rev-vdW-DF2 predicts that the band of the N-H stretch of hydrogen-bonded NH2 bonded to Hf and Si (one mode per cell) at the reacting site after the step N-H* + HfCl4 → N-HfCl3* + HCl on β-Si3N4(10-10) with 4.5 NH2 and 4.5 NH per nm² (1.3 nm² cell) (remark: the product may have lower forms) has a ⟨d⟩ of the stretching bonds of 1.052 Å.

r2SCAN with a full core hole gives an O atom (neighbours Ga at 1.87 Å (which has 4 O), Ga at 1.88 Å (4 O), Ga at 1.91 Å (4 O)) in amorphous In-Ga-O with In:Ga = 1:2 (defect-free, quenched sample 5, 1 eV broadening, energy scale calibrated to ZnO's measured peak) (remark: such values missed their lab check; a learned potential made the glass) a rising-edge energy at 0.25 Mb in the O K-edge absorption spectrum of 533.14 eV, a centre of gravity of the oxygen K-edge X-ray absorption spectrum over 528–548 eV of 538.62 eV, an E_peak (O K-edge XAS, peak 1 of 2) of 534.6 eV and an O K-edge absorption peak energy (2nd of 2 peaks) of 537.7 eV.

RPBE//r2SCAN+rVV10 predicts that the reaction SiCl4(g) → SiCl3* + Cl* (dissociative adsorption; the two halves go to neighbouring atoms of two dimers in one row) at whichever two nearby dimer atoms give the lowest path (bare Ge and bare Ge) on clean (001) surface of germanium with 2×1 periodicity (2.56 nm² cell) (remark: r2SCAN+rVV10 missed its lab check on barriers; a lower path may exist) has a forward reaction barrier from the adsorbed state of 0.61 eV, an energy of the transition state above the separated reactants of 0.89 eV, a reverse barrier height Eb,rev of 1.47 eV and an energetic span of the reaction path (largest rise from any state to a later one) of 0.89 eV.

LDA + Kubo-Greenwood on PBEsol geometries gives randomly placed Si vacancies in VSi2 in P6222 (12.2 per 100 lattice sites, or 18% of the Si sites, begun with parallel moments, atoms at rest, averaged over directions, two spin channels in parallel) (remark: spin mixing could raise it; the host has few or slow carriers, so it may be off severalfold; the lattice partly rebuilt itself on relaxing; a cell changed shape, which a film might not allow) a ρ_res of 204 uOhm cm and a ratio of residual resistivity ρ0 to defect content of 17 μΩ cm per % of sites.

RPBE at r2SCAN's lattice gives the Ti(Si)–Mg(Si) center in 4H-silicon carbide (4H polytype, charge -2, C1 symmetry, local vibrational mode: the 3rd highest of 5, mostly of atoms other than the defect's Mg, in a phonon gap) (remark: its lab check passed, but had no case like this) a harmonic frequency of 695 cm-1.

transition-state theory on r2SCAN+rVV10 predicts that the reaction Si-O + HBr → Si-Br + H-O of one molecule with one Si-O bond in non-crystalline SiO2 of normal mass density from a bond-switching simulation (at one 1.6 Å bond picked as typical, with the attacked Si bonded to 4 O, and the leaving O to 2 Si at an angle of 147° to the bond) (remark: not checked against measurements; the glass is a bond-switching model; may be several orders of magnitude too high; the highest of 3 saddles; the attacked bond doesn't fully break; a higher saddle may lie on the way; no tunnelling or back reaction) has a log10(k/s⁻¹) at 25 °C, with the molecule already next to the bond of -21.7 and a log10 of the reaction rate per bond in s⁻¹ at 25 °C, in equilibrium with the gas at 1 bar of -30.1.

DFT-r2SCAN predicts that the (10-10) titanium diboride surface in P6/mmm, no. 191 (AlB2-type structure, 15.7 Å slab, relaxed in the 1×1 cell, cut between atomic planes 0.87 Å apart, with B outermost on one side and Ti on the other, on the side cut with B outermost, for the outermost B atom) (remark: r2SCAN probably overstates the clean faces' magnetism) has a z − z_bulk (z along the outward surface normal) of -0.26 Å, a lateral displacement relative to the bulk-terminated position of 0.00 Å, a Bader charge of -0.96 e and a minimum B-B distance of 1.608 Å.

DFT-PBEsol predicts that Fe-doped layered hexagonal AlN (4.17% of cation sites, layers held flat) (stress-free, one quasi-random Al46Fe2N48 cell) (remark: not checked against measurements) has a relative energy with respect to the wurtzite phase of 181.3 meV per formula unit.

DD-r2SCAN predicts that B on Al's site next to a vacancy of N in wurtzite AlN in P63mc (net spin 1 μB at charge +2 and 0 μB at charge +1) (remark: such values missed their lab check) has a vertical PL energy, conduction band electron captured by the defect at q = +2 of 3.38 eV, an E_opt (vertical), electron photoionization to the conduction band from charge +1 of 5.78 eV, a classical (Franck-Condon) emission energy for radiative hole capture at charge +1 of 0.87 eV and a vertical optical transition energy for hole ionization at q = +2 of 3.27 eV.

B3LYP-D4/C-PCM gives aqueous Si–C hydrolysis by H2O in SiC or SiCO modeled as a Si(OH)3-CH2SiH3 cluster (6 further explicit waters, in pure water, associative path) (remark: this method missed its lab check) a free energy difference at 25 °C between the two points that fix the ωB97M-V barrier (upper minus lower) of 182.6 kJ mol⁻¹.

transition-state theory on rev-vdW-DF2//r2SCAN+rVV10 predicts that the reaction GeH3SiH3(g) → GeH2SiH3* + H* (dissociative adsorption; GeH2SiH3 goes to the Si adatom and H to the Si rest atom) at an adatom and the nearest rest atom (bare Si and bare Si) on clean Si(111)-2×2 with adatoms (1.54 nm² cell) (remark: r2SCAN+rVV10 missed its lab check on barriers) has a log₁₀ of the first-order rate constant for reaction from the adsorbed state, in s⁻¹, at 800 °C of 11.2 and a log₁₀ of the first-order rate constant for reaction from the adsorbed state, in s⁻¹, at 1000 °C of 11.4.

r2SCAN+rVV10 on rescaled PBEsol geometries gives a foreign Co atom on the (111) crystal face of iridium in Fm-3m, no. 225 (unreconstructed, with the B step (close-packed, with a triangular microfacet), on the vicinal (332) surface with terraces 12.5 Å wide, one Co per 8.1 Å of step) (remark: this method missed its lab check; a single point with large forces left, so relaxing it would change the energy) a step-edge binding energy Eb (most favourable terrace site to most favourable step site, positive for attraction to the step) of 0.43 eV, a ΔE_step per unit step length (Co, terrace → step) of -52 meV/Å, a log10 of the step-to-terrace site occupancy ratio (most stable site of each, dilute Boltzmann estimate at 25 °C) of 7.2, a log10 of the step-to-terrace site occupancy ratio (most stable site of each, dilute Boltzmann estimate at 200 °C) of 4.6 and a log10 of the step-to-terrace site occupancy ratio (most stable site of each, dilute Boltzmann estimate at 400 °C) of 3.2.

DFT-r2SCAN predicts that a Ga atom (neighbours O at 1.85, 1.91, 1.99, 2.00 and 2.02 Å; nearest metal In at 3.04 Å; 2.62 Å from the defect) at interstitial H (charge +1; as a hydroxyl; nearest metals In at 2.6 Å, In at 2.6 Å, Ga at 2.6 Å, Ga at 2.7 Å and In at 3.0 Å) in In-Ga-Zn oxide (amorphous, 3:2:1 metal atomic ratio) (remark: such values missed their lab check; a learned potential made the glass) has a ⁷¹Ga quadrupolar coupling constant C_Q of -14.5 MHz and an asymmetry parameter of the nuclear quadrupole interaction of 0.86.

r2SCAN with a full core hole predicts that an O atom (neighbours Ga at 1.91 Å (which has 5 O), Zn at 2.07 Å (4 O), Zn at 2.08 Å (5 O), In at 2.31 Å (6 O), In at 2.43 Å (6 O)) in In-Ga-Zn oxide (amorphous, 2:1:3 metal atomic ratio) (defect-free, quenched sample 6, rearranged to a lower form, 1 eV broadening, energy scale calibrated to ZnO's measured peak) (remark: not checked against measurements; a learned potential made the glass) has an O K-edge XAS peak cross-section (1st of 4 peaks) of 0.85 Mb, an O K-edge XAS peak cross-section (peak 2 of 4) of 0.77 Mb, an oxygen K-edge X-ray absorption cross section at peak 3 of 4 of 0.79 Mb and a σ_peak (O K-edge, peak 4 of 4) of 0.76 Mb.

LAK on r2SCAN geometries gives rutile GeO2 (P42/mnm) with Ce on 4.17% of the Ge sites (1.5×10²¹ cm⁻³) (periodic array of neutral dopants, at the undoped r2SCAN lattice, site symmetry mmm, no spin-orbit coupling) (remark: not checked against measurements; another form is close in energy, and other methods may prefer it) a computed mean energy of the lowest Ce f level in the gap (above the valence band edge) of 2.68 eV, a computed bottom of the lowest Ce f level in the gap (above the valence band edge) of 2.68 eV, a computed top of the lowest Ce f level in the gap (above the valence band edge) of 2.68 eV, a filling of the lowest Ce f level in the gap of 0.0 % and a share on Ce of the lowest Ce f level in the gap of 99 %.

HSE06 on r2SCAN geometries predicts that a Ga atom (bonded to 5 O; 3.28 Å from the defect) at an O vacancy with one H 2.8 Å away (charge -1; as H on metal; the missing O was bonded to 3 Ga; the metals nearest to the vacant site are Ga at 1.5 Å, Ga at 1.7 Å, Ga at 2.2 Å, Ga at 3.2 Å and Ga at 3.3 Å) in amorphous In-Ga-O with In:Ga = 1:5 (remark: such values missed their lab check; a learned potential made the glass; metals trap two of the electrons, and in HSE06 such forms are almost never as stable as charge +1) has a ⁷¹Ga quadrupolar coupling constant C_Q of -16.1 MHz.

r2SCAN molecular dynamics predicts that the recoil ejection of Mo from the surface of S/Mo(110) at a coverage of 1.2 atoms/nm² (kick along the outward normal to the Mo atom, which has 10 Mo-Mo and 1 Mo-S bonds to the surface and lies 1.66 Å below the highest atom, 0.84 nm² cell at 0 K, one trajectory after a recoil of 7.748 eV) has a force on Mo at 146.1 fs (positive back toward the surface) of 0.94 eV/Å, a force on Mo at 192.81 fs (positive back toward the surface) of 0.47 eV/Å and a force on Mo at 252.26 fs (positive back toward the surface) of 0.25 eV/Å.

DFT-HSE06 gives interstitial carbon close to the interface of nitridated SiO2 on the polar faces of 4H-SiC (0.6 Å into the amorphous SiO2 from interface 2, the C face, (000-1), of 4H-SiC against nitrided SiO2, bonded to 1 C + 3 Si at charge +2, bonded to 1 C + 2 Si at charge -4) (remark: one site in one model; one charge is only metastable; includes a wider rearrangement of the stack; its rebonding leaves an atom further out short of a bond; the defect moves or rebonds away from this site; not converged with the cell's size; this method missed its lab check) a vertical -2-to--3 level measured from the valence band maximum of 4H-SiC of 3.81 eV, an E_relax after vertical transition (-2 → -3) of 0.53 eV, a vertical -3-to--2 level measured from the valence band maximum of 4H-SiC of 2.82 eV, an E_relax after vertical transition (-3 → -2) of 0.46 eV and a configuration-coordinate difference ΔQ between the -2 and -3 charge states of 1.9 amu^½ Å.

optB88-vdW//rev-vdW-DF2 gives Al(CH3)3 on Al/Ni-terminated NiAl(110) at an EtCp precoverage of 3.0 per nm² (1.64 nm² cell) (remark: the same calculation in rev-vdW-DF2 missed its lab check on clean surfaces; it may split as it lands; the clean surface's cell may differ in width; it binds differently on the clean surface) a weakening of adsorption relative to the clean surface (positive if weaker) of -0.01 eV.

rev-vdW-DF2 predicts that an ordered monolayer of the sulfonic acid C8H18O3S (R-SO3H → RSO3* + ½ H2, R = octyl) on clean Ni(111) (remark: this kind of calculation missed its lab check) has a surface density that minimises the energy per adsorbed molecule (3.21, 3.85 and 4.81 compared) of 3.21 molecules/nm².

LAK on r2SCAN geometries gives a Zn atom (bonded to 4 O; 3.25 Å from the defect) at an O vacancy with one H 2.6 Å away (charge +1; as H on metal; the missing O was bonded to 1 In and 3 Zn; the metals nearest to the vacant site are Zn at 2.4 Å, Zn at 2.6 Å, Zn at 2.7 Å, In at 2.9 Å and Zn at 3.1 Å) in amorphous In-Zn oxide (In:Zn = 1:5) (remark: such values missed their lab check; a learned potential made the glass; includes a lasting rearrangement of the glass) a ⁶⁷Zn quadrupolar coupling constant C_Q of 26.7 MHz.

DFT-HSE06 gives an O vacancy with added 2 H near the interface of amorphous Al2O3 on β-Ga2O3(-201) (0.7 Å into the amorphous Al2O3 from interface 2) (remark: one site in one model; not checked against measurements) a binding energy (positive if bound) relative to 2 separate atoms of interstitial H 4.3 Å into the β-Ga2O3 (Fermi level at the CBM of β-Ga2O3) of 1.66 eV.

r2SCAN on HSE06 geometries gives the W(In) defect in IGZO in P2/m, no. 10 (Ga and Zn ordered in rows, charge +1, spin 1, on the In site with 6 O at a mean 2.19 Å, about C2h symmetry, nucleus: O with 1 Ga at 1.96 Å and 3 In at 2.19 to 2.23 Å, 3.94 Å from the atom with the most spin, mean of 4 alike) (remark: sensitive to the k-mesh; in a test radical the isotropic part was over 25% off the all-electron value) a ¹⁷O hyperfine coupling (Axx + Ayy + Azz)/3 of -3.72 MHz and an anisotropic ¹⁷O hyperfine coupling constant b (A∥ = a + 2b) of -0.56 MHz.

r2SCAN+rVV10 gives an orthorhombic (Pca2_1) Hf0.5Zr0.5O2(001) ferroelectric capacitor with Ti-terminated TiN(111) electrodes at zero bias (8 cation planes thick, ordered alloy, rock-salt TiN strained to fit the film, single domain, polarization counted from cubic fluorite, with Al in place of all the outermost cations and 1/2 O removed for each outermost cation at its top interface, polarized away from the top interface, planes counted from the interface that the polarization points away from) (remark: not checked against measurements; the film became distorted at an interface) a mean cation Bader charge q_Bader in cation plane 1 of 1.97 e, a mean cation Bader charge q_Bader in cation plane 2 of 2.66 e, a mean cation Bader charge q_Bader in cation plane 3 of 2.67 e, a mean cation Bader charge q_Bader in cation plane 4 of 2.67 e, a mean cation Bader charge q_Bader in cation plane 5 of 2.67 e and a mean cation Bader charge q_Bader in cation plane 6 of 2.64 e.

rev-vdW-DF2//r2SCAN+rVV10 gives initially bare Nb(110), after adsorbing 9.8 N per nm² (0.92 nm² cell) (remark: a rebuilt layer, which a real surface needn't reach; r2SCAN+rVV10 missed its lab check on level shifts) a vacuum level relative to the Fermi level of 4.05 eV and a ΔΦ relative to the unmodified surface of -0.67 eV.

rev-vdW-DF2 gives CH2C(O)CHC adsorbed on Al-terminated Ni2Al3(10-11) a minimum adsorbate–surface C–Al distance of 2.06 Å, a minimum adsorbate–surface O–Al distance of 1.95 Å, a longest C–C bond in the adsorbed species of 1.50 Å, an adsorbate C–H bond length of 1.10 Å and an adsorbate C–O bond length of 1.37 Å.

DFT-HSE06 predicts that the Be(Sb) defect in BiSbTe3 in P2/m, no. 10 (an ordered alloy) has a shortest Be–Te separation, defect charge -1 of 2.39 Å and a Δr(Be) from the lattice site, q = -1 of 1.15 Å.

DFT-r2SCAN gives a Zn atom (bonded to 4 O; 2.55 Å from the defect) at an O vacancy holding two H (charge 0; as two H on metals; the missing O was bonded to 2 In and 2 Zn; nearest metals Zn at 1.9 Å, In at 2.4 Å, Zn at 2.6 Å, In at 2.8 Å and Zn at 3.0 Å) in amorphous In-Zn oxide (In:Zn = 1:2) (remark: not checked against measurements; a learned potential made the glass; with the core hole its sign may differ) a Zn 1s binding energy shift in the initial-state approximation, relative to the Zn mean in the pristine film of 0.02 eV and a Zn 1s binding energy shift in the initial-state approximation, relative to the same atom without the defect of 0.02 eV.

rev-vdW-DF2 predicts that an ordered monolayer of the carboxylic acid C13H26O2 (R-COOH → RCOO* + H*, R = dodecyl, H* on a surface anion) on clean rutile TiO2(110) (5.23 molecules per nm², 2 per cell) (remark: sensitive to the slab's thickness; not every molecule is bonded to the surface; protons moved, so the layer isn't quite the equation's product) has a N_gauche in the tails of 0 per cell, a number of adsorbate–surface bonds averaged over the molecules of 1 per molecule and an average adsorbate–substrate bond length d(O–Ti) of 2.06 Å.

rev-vdW-DF2 predicts that the band of the Si-O stretch of OH bonded to Si (mixed with the bend of OH bonded to Si; motion of the slab's own bonds; the higher in wavenumber of 2 such; 2 modes per cell) at the reacting site before the step O-H* + MoO2Cl2 → O-MoO2Cl* + HCl on Si0.5Ge0.5(100) with each dimer bearing OH at its Si end and H at its Ge end, on alternating sides from dimer to dimer along the row (1.2 nm² cell) (remark: not checked against measurements; one random arrangement of the alloy) has an IR intensity per cell from the dynamic dipole normal to the surface of 8.3 km/mol.

RPBE//rev-vdW-DF2 predicts that N2H4 adsorbed on F-precovered Rh(111) with 9.9 F atoms per nm² (1.01 nm² cell) (remark: the same calculation in rev-vdW-DF2 missed its lab check on clean surfaces) has an adsorption energy ΔE_ads (exothermic negative) of -2.45 eV and a weakening of adsorption relative to the clean surface (positive if weaker) of -1.85 eV.

rev-vdW-DF2 predicts that the band of the bend of CH bonded to two C and Ru (the 5th highest in wavenumber of 6 such; 2 modes per cell) at the reacting site after the step RuCp2 → Ru(C5H5)* + C5H5* on bare Al(111) (1.1 nm² cell) (remark: such values missed their lab check in r2SCAN+rVV10; the product may have lower forms) has an intensity-weighted harmonic frequency ΣI_iω_i/ΣI_i of 859 cm-1.